Computed values

With CCSD(T)//PBE0-D3(BJ), we obtain for the gas-phase reaction BH2(OH) → BH + H2O (remark: not checked against measurements) a heat of reaction at 298 K (ΔH, negative if exothermic) of 468.2 kJ mol⁻¹.

With ωB97X-D3(BJ), we obtain for gaseous SiOF (name: fluorooxosilicon) an internuclear separation R(Si–O) of 1.520 angstrom, an internuclear separation R(Si–F) of 1.592 angstrom and a F–Si–O angle of 127 °.

Calculations on the gas-phase reaction Si(iPr)4 → Si(iPr)3 + iPr with a collision-limit estimate on ωB97M(2)//PBE0-D3(BJ) (remark: not checked against measurements) yield a log10 of an upper bound on the high-pressure rate constant in s⁻¹ at 200 °C of -16.8, a log10 of an upper bound on the high-pressure rate constant in s⁻¹ at 300 °C of -10.1 and a log10 of an upper bound on the high-pressure rate constant in s⁻¹ at 400 °C of -5.5.

Calculations on the reaction Al(Me-amd)(CH3)* → Al(CH3)* + Me-amd* on Ni(111) (Me-amd: N,N'-dimethylacetamidinate) with harmonic transition-state theory on RPBE//rev-vdW-DF2 yield a log10(k1/s⁻¹), forward step, T = 200 °C of 9.9, a log10(k1/s⁻¹), forward step, T = 300 °C of 10.5, a log10(k1/s⁻¹), forward step, T = 400 °C of 11.0 and a lg(k_rev/s⁻¹) at 300 °C, site-normalised, unit coverages of 8.1.

Calculations on gaseous PtMe(cod) (name: (1,5-cyclooctadiene)(methyl)platinum) with ωB97M-V without VV10//ωB97X-D3(BJ) (remark: not checked against measurements) yield an isotropic static electronic polarizability of 21.0 Å³.

Calculations on one tin atom on free-standing monolayer 1H-MoS₂ with one molybdenum vacancy (transition-state structure for through-plane migration across the sheet) with r2SCAN+rVV10 yield an absolute out-of-plane displacement from the sheet mid-plane of 1.73 angstrom, a net Bader charge of Sn of 1.33 e, a local magnetic moment on the Sn atom from Hirshfeld partitioning of 0.00 Bohr magnetons, a M_tot of 0 Bohr magnetons, a minimum Sn–S distance of 2.34 angstrom and an energy cost of deforming the sheet of 1.59 eV.

Calculations on a Ga atom (with a share of the trapped electrons; neighbours O at 1.86, 1.87 and 1.99 Å; nearest metal Zn at 2.34 Å; 3.66 Å from the defect) at interstitial H (charge -1; as a hydroxyl; nearest metals Zn at 2.4 Å, Zn at 2.5 Å, Zn at 2.6 Å, In at 2.6 Å and Ga at 2.8 Å) in InGaZnO₄ in the amorphous phase with DFT-r2SCAN (remark: not checked against measurements; a learned potential made the glass; it may ionize in a larger cell; metals trap two of the electrons, and in HSE06 such forms are almost never as stable as charge +1; without the cell's charged background, about 0.2 eV higher per unit of positive charge; with the core hole its sign may differ) yield a Ga 1s binding energy shift in the initial-state approximation, relative to the Ga mean in the pristine film of -0.23 eV and an initial-state ΔBE(Ga 1s) vs. the same atom without the defect of -0.26 eV.

With r2SCAN+rVV10, we obtain for wz-Al₀.₆₇Sc₀.₃₃N with a cation-site La concentration of 8.33% (film orientation (0001), -1% biaxial strain, Al₂₈Sc₁₆La₄N₄₈ simulation cell, one quasi-random structure) a cell volume per cation of 24.25 Å³, a ratio of the c to the a lattice parameter of 1.564, a mean wurtzite u value of 0.3914 and a mean in-plane stress (tensile positive) of -2.6 GPa.

Calculations on the etch step (*O)SiF3 + HCOOH(g) → *OH + SiF3(OCHO)(g) (HCOOH breaking the last Si-O back bond; once the site has reacted with 2 HF) on amorphous SiO2 with 4.1 OH per nm² (at the Si that starts bonded to F at 1.56, F at 1.57, F at 1.57 and O at 1.60 Å, whose 1.60 Å bond breaks, 1.45 nm² cell) with r2SCAN+rVV10 (remark: not checked against measurements; one patch of a glass that a learned potential made; one site of one small amorphous model; the surface is metastable, as it has a lower form) yield an adsorption energy ΔE_ads of the unreacted species (more negative = more strongly bound) of -0.67 eV, a reaction energy from separated reactants to separated products of 0.63 eV, a ΔE_rxn (separated reactants → separated products, best site found) of 0.44 eV and a reaction energy from separated reactants to adsorbed products of 0.18 eV.

Calculations on an O atom (bonded to 4 In; 3.06 Å from the defect) at interstitial H (charge -1; as H on metal; nearest metals In at 1.9 Å, In at 2.0 Å, Ga at 3.0 Å, In at 3.1 Å and In at 3.4 Å) in amorphous oxide of In and Ga in the atomic ratio 3:1 with DFT-r2SCAN (remark: not checked against measurements; a learned potential made the glass; usually not the lowest form at this charge; includes a lasting rearrangement of the glass; without the cell's charged background, about 0.2 eV higher per unit of positive charge; with the core hole its sign may differ) yield an O 1s binding energy shift in the initial-state approximation, relative to the O mean in the pristine film of 0.06 eV and an initial-state ΔBE(O 1s) vs. the same atom without the defect of -0.13 eV.

With r2SCAN on r2SCAN+rVV10 geometries, we obtain for a surface Co atom (bonded to H and 9 Co; level with the adsorbate-free surface's top heavy atom; one of 2 alike) beside reacted SiH4 (split into SiH3 (on Co) and H (on Co)) on clean (0001) surface of cobalt (coverage 1.19 × 10¹⁴ cm⁻²) (remark: other products may be lower) a ground-state Bader charge of Co of 0.07 e, a Bader charge on core-ionised Co, counting the hole's positive charge of -0.06 e, a local spin magnetic moment on Co in the ground state of 1.84 Bohr magnetons and a spin magnetic moment localised on the cobalt site with the core-level vacancy present of 0.48 Bohr magnetons.

With LAK on r2SCAN geometries, we obtain for an O atom (bonded to 1 In, 1 Ga and 2 Zn; 2.93 Å from the defect) at an O vacancy (charge +2; the missing O was bonded to 2 In and 1 Ga; nearest metals In at 2.3 Å, In at 2.3 Å, Ga at 2.4 Å, Zn at 2.6 Å and Zn at 3.4 Å) in amorphous oxide with a metal composition of In:Ga:Zn = 4:2:3 (remark: such values missed their lab check; a learned potential made the glass; the sign means little, as η is near 1) an oxygen-17 quadrupolar coupling C_Q of 3.57 MHz.